## Li2HgPd2O4 (space group C2/m)
r2SCAN results
calculated density: 7.13 g/cm^3
energy above the lowest-energy combination of other phases: 80 meV atom⁻¹
cohesion energy: 3.59 eV/atom

## Eu7O5(OH)4 (space group R-3m)
PBE results
calculated density: 6.98 g/cm^3
cohesion energy: 4.80 eV/atom
D(E_F): 0.42 per eV per atom

## CsLa2CuSe6 (space group C2/m)
r2SCAN results
calculated density: 5.20 g/cm^3
energy above the lowest-energy combination of other phases: -5 meV atom⁻¹
cohesion energy: 4.27 eV/atom

## LiVI3 (space group R3c)
r2SCAN results
calculated density: 4.83 g/cm^3
energy above the lowest-energy combination of other phases: 72 meV atom⁻¹
cohesion energy: 3.01 eV/atom

## Mn(OH)3 (space group P1)
r2SCAN+rVV10 results
calculated density: 3.40 g/cm^3
energy above the lowest-energy combination of other phases: 31 meV atom⁻¹

## V2F5 (space group C2/c)
r2SCAN+U results
calculated density: 3.86 g/cm^3
D(E_F): 0.44 per eV per atom

## EuNi2Pt3H3 (space group P6mm)
r2SCAN results
calculated density: 12.98 g/cm^3
cohesion energy: 4.31 eV/atom
D(E_F): 0.75 per eV per atom

## BaTa2O6 (space group P4/mmm)
r2SCAN results
calculated density: 7.77 g/cm^3
energy above the lowest-energy combination of other phases: 56 meV atom⁻¹
cohesion energy: 7.12 eV/atom
measured: BaTa2O6 (hexagonal, P6/mmm): density = 7.65 g/cm³ (experimental density)

## Li3MoCl6 (space group P31m)
r2SCAN+U+rVV10 results
calculated density: 2.48 g/cm^3

## TbPdCu4 (space group F-43m)
PBE results
calculated density: 9.67 g/cm^3
energy above the lowest-energy combination of other phases: -31 meV atom⁻¹
D(E_F): 0.66 per eV per atom

## TlCrF3 (space group P3121)
r2SCAN+U+rVV10 results
calculated density: 6.96 g/cm^3

## K4BaAs2 (space group P-4m2)
PBE results
calculated density: 2.93 g/cm^3
energy above the lowest-energy combination of other phases: 175 meV atom⁻¹
cohesion energy: 1.96 eV/atom

## CrTiOsO6 (space group P42nm)
r2SCAN+U results
calculated density: 6.81 g/cm^3

## Sc2Mn3Ru (space group P63/mmc)
r2SCAN results
calculated density: 6.05 g/cm^3
cohesion energy: 4.28 eV/atom
D(E_F): 0.61 per eV per atom

## As3POS5 (space group P21/m)
r2SCAN+D4 results
calculated density: 2.98 g/cm^3
energy above the lowest-energy combination of other phases: 47 meV atom⁻¹

## ordered Rb1.5Na0.5BeF4 (space group P-3m1)
PBE results
calculated density: 3.30 g/cm^3
energy above the lowest-energy combination of other phases: -1 meV atom⁻¹
cohesion energy: 4.49 eV/atom

## ScCo2Si2 (space group P4/nmm)
r2SCAN results
calculated density: 5.44 g/cm^3
energy above the lowest-energy combination of other phases: 75 meV atom⁻¹
cohesion energy: 5.21 eV/atom
D(E_F): 0.69 per eV per atom

## CsSnH3 (space group R3m)
r2SCAN results
calculated density: 3.69 g/cm^3
energy above the lowest-energy combination of other phases: 53 meV atom⁻¹
cohesion energy: 2.31 eV/atom

## Rb2SF6 (space group C2/m)
r2SCAN results
calculated density: 3.08 g/cm^3
cohesion energy: 3.36 eV/atom

## ThCdTl2 (space group P4/mmm)
r2SCAN results
calculated density: 11.61 g/cm^3
energy above the lowest-energy combination of other phases: 0 meV atom⁻¹
cohesion energy: 3.01 eV/atom
D(E_F): 0.47 per eV per atom

## K2MgH4 (space group I4/mmm)
r2SCAN results
calculated density: 1.62 g/cm^3
energy above the lowest-energy combination of other phases: -6 meV atom⁻¹

## CsAsF6 (space group R-3m)
r2SCAN+rVV10 results
calculated density: 4.00 g/cm^3
energy above the lowest-energy combination of other phases: 7 meV atom⁻¹
cohesion energy: 3.85 eV/atom

## Pt5Bi4Te2 (space group P-3m1), no spin
r2SCAN+rVV10 results
calculated density: 13.37 g/cm^3
cohesion energy: 4.44 eV/atom
D(E_F): 0.464 per eV per atom

## Rb2TlPdCl5 (space group Pmma)
r2SCAN results
calculated density: 4.00 g/cm^3
energy above the lowest-energy combination of other phases: 29 meV atom⁻¹
cohesion energy: 3.08 eV/atom

## Sr4As2O (space group I4/mmm)
r2SCAN results
calculated density: 4.46 g/cm^3
energy above the lowest-energy combination of other phases: -51 meV atom⁻¹
cohesion energy: 4.10 eV/atom

## NbSeBr3 (space group P2/c)
r2SCAN+rVV10 results
calculated density: 4.83 g/cm^3
energy above the lowest-energy combination of other phases: -2 meV atom⁻¹
cohesion energy: 3.77 eV/atom

## ScHfPt6 (space group P63/mmc)
PBE results
calculated density: 17.75 g/cm^3
energy above the lowest-energy combination of other phases: 14 meV atom⁻¹
cohesion energy: 6.52 eV/atom
D(E_F): 0.67 per eV per atom

## SrWO4 (space group Cmcm)
r2SCAN results
calculated density: 5.56 g/cm^3
energy above the lowest-energy combination of other phases: 76 meV atom⁻¹
cohesion energy: 6.33 eV/atom
measured: SrWO4 (scheelite, I41/a): density = 6.354 g/cm³

## KAgTe (space group I4/mmm)
PBE results
calculated density: 3.19 g/cm^3
energy above the lowest-energy combination of other phases: 99 meV atom⁻¹
cohesion energy: 2.50 eV/atom

## LiZn2AlTe4 (space group I-42m)
r2SCAN+rVV10 results
calculated density: 4.88 g/cm^3
cohesion energy: 3.02 eV/atom

## V5OsSi2 (space group P-4m2)
r2SCAN results
calculated density: 8.16 g/cm^3
energy above the lowest-energy combination of other phases: -65 meV atom⁻¹
cohesion energy: 5.72 eV/atom
D(E_F): 0.46 per eV per atom

## Lu2Y6Ge3I8 (space group P2/m)
r2SCAN+rVV10 results
calculated density: 5.65 g/cm^3
energy above the lowest-energy combination of other phases: 44 meV atom⁻¹
cohesion energy: 4.43 eV/atom
D(E_F): 0.40 per eV per atom